HSE06 on r2SCAN geometries run on amorphous InGaZnO4 (cooled at 270 K/ps), O atom (bonded to 2 In and 2 Zn; 3.82 Å from the defect) at interstitial H (charge +1; as a hydroxyl; nearest metals Ga at 2.5 Å, In at 2.7 Å, Zn at 3.0 Å, In at 3.2 Å and Ga at 3.6 Å) (remark: such values missed their lab check; a learned potential made the glass) finished: quadrupole coupling C_Q of ¹⁷O = -1.30 MHz
r²SCAN run on amorphous 4:2:3 indium-gallium-zinc oxide, O atom (bonded to 1 In and 3 Zn; 3.49 Å from the defect) at interstitial H (charge +1; as a hydroxyl; nearest metals Ga at 2.3 Å, Zn at 2.4 Å, Ga at 2.8 Å, In at 3.1 Å and Zn at 3.2 Å) (remark: such values missed their lab check; a learned potential made the glass) finished: quadrupole coupling C_Q of ¹⁷O = 2.68 MHz, field-gradient asymmetry η = 0.81